Computed values

Calculations on monoclinic Au6HfY2 in #12 with DFT (r2SCAN) yield a total DOS at the Fermi energy calculated with SOC of 0.38 per eV per atom.